Computed values

[rev-vdW-DF2//r2SCAN+rVV10] clean TiN(100) surface, reaction CH3S* + H2 → MeSH + H* at a full inhibitor layer of methanethiol (bound by MeSH → CH3S* + ½ H2; 6.2 per nm²), surface cell area 1.78 nm² (remark: r2SCAN+rVV10 missed its lab check on layers' densities and losses): activation energy from the adsorbed state = 0.97 eV, transition-state energy referenced to the reactants at infinite separation = 0.90 eV, ΔE_rxn (separated reactants → adsorbed products) = 0.65 eV, reaction energy to the fully separated products, referenced to the separated reactants = 1.53 eV, energy required to desorb the gaseous product = 0.88 eV
[r2SCAN+rVV10] a-MoO3 with 4.1 OH/nm² (Mo native oxide model), reaction MoCl5 → MoCl4* + Cl* at a full inhibitor layer of acetic acid (bound by AcOH + OH* → C2H3O2* + H2O; 4.1 per nm²), less one molecule per cell,, surface cell area 1.46 nm² (remark: not checked against measurements; from a constrained structure, not a true saddle; may be too low, as electrons probably enter the slab's coarsely sampled conduction band; one patch of a glass that a learned potential made; the reference layer relaxed to a lower form): activation energy from the adsorbed state = 0.26 eV
[optB88-vdW//r2SCAN+rVV10] amorphous SiO2 surface with an OH density of 4.1 nm⁻², reaction C10H23OSi* + H* → C10H24OSi at a full inhibitor layer of (dimethylamino)dimethyl(octyl)silane (bound by SiMe2(nOct)(NMe2) + H* → SiC10H23* + C2H7N; 2.8 per nm²), surface cell area 1.45 nm² (remark: r2SCAN+rVV10 missed its lab check on layers' densities and losses; a higher saddle may lie on the way; an unconfirmed saddle; one patch of a glass that a learned potential made; the slab has a lower form): activation energy = 1.61 eV
[ωB97M-V//r2SCAN+rVV10] amorphous HfO2 surface with an OH density of 6.7 nm⁻², reaction FC6H4NH2* → FC6H4NH2 at a full inhibitor layer of FC6H4NH2 (bound by FC6H4NH2 + OH* → C6H5NF* + H2O; 3.3 per nm²), surface cell area 1.19 nm² (remark: r2SCAN+rVV10 missed its lab check on layers' densities and losses; one patch of a glass that a learned potential made; the saddle may be that of another motion): activation energy = 0.46 eV
[ωB97M-V//r2SCAN+rVV10] hydroxylated monoclinic ZrO2(-111), with 4.5 bridging OH per nm², carrying the product of O-H* + MoO2(acac)2 → O-MoO2(acac)* + Hacac, reaction MoO2(acac)* + H2 → MoHO2* + Hacac, surface cell area 1.33 nm² (remark: not checked against measurements): activation energy from the adsorbed state = 1.70 eV, transition-state energy referenced to the reactants at infinite separation = 1.50 eV, ΔE_rxn (separated reactants → adsorbed products) = 0.54 eV, reaction energy to the fully separated products, referenced to the separated reactants = 1.36 eV, energy required to desorb the gaseous product = 0.82 eV
[rev-vdW-DF2//r2SCAN+rVV10] hydrogen-passivated Si0.5Ge0.5(100)-(2×1) surface with a single H on every dimer atom, reaction Si-H* + SiH3Cl → Si-SiH3* + HCl, surface cell area 1.22 nm² (remark: r2SCAN+rVV10 missed its lab check on barriers; one random arrangement of the alloy): activation energy from the adsorbed state = 1.69 eV, transition-state energy referenced to the reactants at infinite separation = 1.43 eV
[r2SCAN+rVV10] bare Cu(100), reaction [C4H9S]* + Ru(EtCp)2 → EtCp* + [C4H9S]Ru(EtCp) (Ru(EtCp)2 = bis(ethylcyclopentadienyl)ruthenium) at a full inhibitor layer of butanethiol (bound by BuSH → C4H9S* + ½ H2; 5.9 per nm²), less one molecule per cell,, 1.01 nm² cell (remark: not checked against measurements; a higher saddle may lie on the way; an inhibitor lifts off the surface, over an unknown barrier; crowded by its periodic images; from a constrained structure, not a true saddle; includes a rearrangement of the surface; the reference layer relaxed to a lower form; the top may be a constrained point on the way into the layer): activation energy from the adsorbed state = 3.51 eV
[HSE06-D3(BJ)//r2SCAN+rVV10] non-crystalline Si3N4 with 4.3 surface NH2 and 4.3 surface NH per square nanometer, reaction C9H22NO3Si* → C9H20O3Si + NH2* at a full inhibitor layer of (3-aminopropyl)triethoxysilane (bound by APTES → SiC9H22NO3* + H*; 1.7 per nm²), surface cell area 1.16 nm² (remark: r2SCAN+rVV10 missed its lab check on layers' densities and losses; its edge-sharing tetrahedra may be unusually reactive; one patch of a glass that a learned potential made; the slab has a lower form): activation energy = 2.94 eV, reaction energy to the adsorbed products = 0.64 eV, energy change of reaction, with the gaseous product released from the surface = 1.89 eV, energy required to desorb the gaseous product = 1.25 eV
[optB88-vdW//r2SCAN+rVV10] Ru(0001), with a full layer of H in fcc hollows, reaction Hf(NEtMe)4 → Hf(NEtMe)3* + NEtMe* (Hf(NEtMe)4 = tetrakis(ethylmethylamido)hafnium), 1.01 nm² cell (remark: r2SCAN+rVV10 missed its lab check on barriers; a lower path may exist; crowded by its periodic images): activation energy from the adsorbed state = 1.34 eV, transition-state energy referenced to the reactants at infinite separation = -0.09 eV
[ωB97M-V//r2SCAN+rVV10] Si(100)-(2×1) with two H per dimer, one on each dimer atom, reaction Hf(OiPr)4 → HfC12H28O4(H)* (in which the surface's Si-H bond parts, with what it took from the surface in brackets; Hf(OiPr)4 = tetraisopropoxohafnium), surface cell area 2.36 nm² (remark: r2SCAN+rVV10 missed its lab check on barriers): activation energy from the adsorbed state = 0.97 eV, transition-state energy referenced to the reactants at infinite separation = 0.06 eV
[optB88-vdW//r2SCAN+rVV10] bare NiSi(010) surface, indexed in Pnma with b as the shortest axis, reaction Ru(EtCp)2 → Ru(EtCp)* + EtCp* (Ru(EtCp)2 = bis(ethylcyclopentadienyl)ruthenium) at a full inhibitor layer of aniline (bound by aniline → C6H6N* + H*; 2.7 per nm²), less one molecule per cell,, surface cell area 1.13 nm² (remark: not checked against measurements; crowded by its periodic images; from a constrained structure, not a true saddle; the slab has a lower form): activation energy from the adsorbed state = 1.49 eV
[r2SCAN+rVV10] native cobalt oxide, modelled as wurtzite CoO(0001) with 5.7 bridging OH/nm², reaction Ru(acac)2(CO)2 → Ru(acac)(CO)2* + acac* (Ru(acac)2(CO)2 = bis(acetylacetonato)dicarbonylruthenium), surface cell area 1.40 nm² (remark: this method missed its lab check on barriers; a lower path may exist; a lower, reacted state exists): activation energy from the adsorbed state = 1.11 eV
[rev-vdW-DF2//r2SCAN+rVV10] bare W(110), reaction Ru(acac)3 → Ru(acac)2* + acac* (Ru(acac)3 = tris(acetylacetonato)ruthenium), 1.48 nm² cell (remark: r2SCAN+rVV10 missed its lab check on barriers; a higher saddle may lie on the way; a lower path may exist; a structure isn't fully relaxed; crowded by its periodic images; the adsorbed molecule has a nearly broken bond): activation energy from the adsorbed state = 1.42 eV
[rev-vdW-DF2//r2SCAN+rVV10] clean CoSi2(111) whose top three atomic planes are Si, Co and Si, in that order, reaction MoCl5 → MoCl4* + Cl* at a full inhibitor layer of butanethiol (bound by BuSH → C4H9S* + H*; 3.6 per nm²), surface cell area 1.10 nm² (remark: not checked against measurements; from a constrained structure, not a true saddle; the adsorbed precursor is ionized, so this holds only at about one per cell): activation energy from the adsorbed state = 0.35 eV
[r2SCAN+rVV10] bare TaN(100) (cubic, distorted), reaction RuCpEt(CO)2 → RuC9H10O2* (in which its C bonds to the surface's N; RuCpEt(CO)2 = dicarbonyl(cyclopentadienyl)(ethyl)ruthenium), surface cell area 1.54 nm² (remark: this method missed its lab check on barriers; a structure isn't fully relaxed; the ideal slab's distortion is peculiar to this cell): activation energy from the adsorbed state = 0.79 eV, transition-state energy referenced to the reactants at infinite separation = -2.19 eV